DFT results

When B on Ge's site at the 90° Shockley partial in Ge in Fd-3m (Burgers vector 1/6⟨112⟩, line along ⟨110⟩, glide plane (111), core structure: glide set, with the single-period reconstruction, one defect per 16.1 Å of line) is calculated with HSE06 on r²SCAN geometries (remark: not checked against measurements; an electronic state is unsure), the most stable charge state at the dislocation core with the Fermi level at mid-gap is -1 e and the ground-state charge of the defect in bulk material away from the dislocation, EF at the middle of the band gap is -1 e.